First-principles data

Formula  Symmetry  Case  Functional  Remark  Result
zinc-blende boron phosphide  -  silicon incorporated on the boron sublattice (Si_{B}), net charge +1 per defect, number density 1 x 10^20/cm^3, scattering by free charge carriers excluded  HSE06 (partly with r²SCAN force constants) + T-matrix and Boltzmann transport  the same calculation in r2SCAN missed its lab check on dopants that give free carriers  average phonon-defect relaxation rate 1/τ at 1.5 THz, force-constant change only 0.010 ns⁻¹; average phonon-defect relaxation rate 1/τ at 2 THz, force-constant change only 0.033 ns⁻¹; average phonon-defect relaxation rate 1/τ at 3 THz, force-constant change only 0.18 ns⁻¹; average phonon-defect relaxation rate 1/τ at 4 THz, force-constant change only 0.68 ns⁻¹; average phonon-defect relaxation rate 1/τ at 6 THz, force-constant change only 6.9 ns⁻¹; average phonon-defect relaxation rate 1/τ at 8 THz, force-constant change only 50 ns⁻¹
ZnInGaO4 (indium gallium zinc oxide)  R3m  antimony incorporated on the indium sublattice (Sb_{In}), ordered cell, defect charge +2, defect density 1e20 cm⁻³, scattering by free carriers not included  r²SCAN + T-matrix and Boltzmann transport  this method missed its lab check on dopants that give free carriers; the defect's scattering is probably a little low; the real, disordered material conducts heat much less well  average phonon-defect relaxation rate 1/τ at 0.5 THz, force-constant change only 0.011 ns⁻¹; average phonon-defect relaxation rate 1/τ at 1 THz, force-constant change only 0.15 ns⁻¹; average phonon-defect relaxation rate 1/τ at 1.5 THz, force-constant change only 0.68 ns⁻¹; average phonon-defect relaxation rate 1/τ at 2 THz, force-constant change only 2.5 ns⁻¹; average phonon-defect relaxation rate 1/τ at 3 THz, force-constant change only 48 ns⁻¹; average phonon-defect relaxation rate 1/τ at 4 THz, force-constant change only 67 ns⁻¹
C  Fd-3m  In on C's site, charge -1, no free-carrier scattering, 1e20 defects/cm³  PBEsol (partly with r²SCAN force constants) + T-matrix and Boltzmann transport  the same calculation in r2SCAN missed its lab check on dopants that give free carriers; from a small supercell, whose images affect the defect strongly  average phonon-defect relaxation rate 1/τ at 4 THz, force-constant change only 0.26 ns⁻¹; average phonon-defect relaxation rate 1/τ at 6 THz, force-constant change only 1.4 ns⁻¹; average phonon-defect relaxation rate 1/τ at 8 THz, force-constant change only 5.1 ns⁻¹; average phonon-defect relaxation rate 1/τ at 12 THz, force-constant change only 57 ns⁻¹; average phonon-defect relaxation rate 1/τ at 16 THz, force-constant change only 180 ns⁻¹; average phonon-defect relaxation rate 1/τ at 24 THz, force-constant change only 96 ns⁻¹
beta-silicon carbide  -  arsenic interstitial (As_{i}), net charge +5 per defect, number density 1 x 10^20/cm^3, scattering by free charge carriers excluded  r²SCAN + T-matrix and Boltzmann transport  this method missed its lab check on dopants that give free carriers; the defect's scattering is probably a little low  average phonon-defect relaxation rate 1/τ at 2 THz, force-constant change only 0.12 ns⁻¹; average phonon-defect relaxation rate 1/τ at 3 THz, force-constant change only 0.78 ns⁻¹; average phonon-defect relaxation rate 1/τ at 4 THz, force-constant change only 3.3 ns⁻¹; average phonon-defect relaxation rate 1/τ at 6 THz, force-constant change only 25 ns⁻¹; average phonon-defect relaxation rate 1/τ at 8 THz, force-constant change only 170 ns⁻¹; average phonon-defect relaxation rate 1/τ at 12 THz, force-constant change only 270 ns⁻¹